First-principles data

[r²SCAN] Sc3Ir2Zn (P4/mmm): elastic stiffness coefficient c33 = 183.2 GPa, elastic stiffness coefficient c44 = 83.27 GPa, Voigt-Reuss-Hill Poisson ratio ν_VRH = 0.267, longitudinal sound speed in the polycrystalline material = 4.927 km s⁻¹, polycrystalline transverse sound velocity = 2.780 km s⁻¹, elastic-constant Debye temperature TD = 356.4 K
[r²SCAN] Hg3Pb3S2Te4 (P4mm, tetragonal) (remark: doubtful: two programs disagree under PBEsol): refractive index n (λ = 589 nm) = 3.531, Im(ñ) at 589 nm = 3.335
[r²SCAN] Fe6BSi2 (P-62m, hexagonal), +3% (0001) biaxial strain: DOS within ~0.2 eV of EF = 0.435 states/eV per atom, electron spin polarization in an energy window around EF = -52.62 %, largest local magnetic moment (spin contribution) = 2.498 μ_B, E_strained − E_unstrained = 18.62 meV/atom, half-trace of the in-plane stress tensor (compression negative) = 8.759 GPa
[PBEsol] Pt-Rh-Ni-Al compound PtRhNiAl3 (P4mm, tetragonal), +2.4% axial strain along [110] at fixed cross-section: DOS within ~0.2 eV of EF = 0.400 states/eV per atom
[MACE-MPA-0+D3(BJ) (machine-learned potential)] C3H20Cl2N2O5Pt (P-1, triclinic), at a pressure of 2 GPa (remark: without LO-TO splitting): highest optical phonon frequency at Γ = 3684 1/cm
[r²SCAN] Al4ZnAs4Te (R3m, rhombohedral): hole conductivity effective mass (directional harmonic mean) = 0.333 m₀, GH = 40.01 GPa, polycrystalline Young's modulus (Hill) = 100.8 GPa, elastic stiffness coefficient c11 = 131.7 GPa, elastic stiffness coefficient c12 = 43.22 GPa
[PBEsol] lutetium scandium germanide Lu3ScGe4 (Cm, monoclinic), -1% (010) biaxial strain: V/N = 19.7 A^3/atom
[HISS] La-Ga compound LaGa2 (P6/mmm, hexagonal): DOS within ~0.2 eV of EF = 0.377 states/eV per atom, average band velocity magnitude at EF = 6.463 10⁵ m/s
[r²SCAN+D3(BJ)] C18H16N4O2 (P-1, triclinic), at a pressure of 6 GPa (remark: doubtful): conduction-band effective mass = 3.58 m₀
[SCAN] ZrCr3Al2C2 (P3m1) (remark: doubtful: it includes the strain energy of another functional's geometry): enthalpy of formation = -0.14 eV atom⁻¹
[r²SCAN] TiPt2Ni (I4/mmm): V/N = 14.0 A^3/atom
[PET-OMAD-S (machine-learned potential)] Cu-Zn-Pb compound Cu5Zn4Pb (P4/mmm, tetragonal): B0 = 100 GPa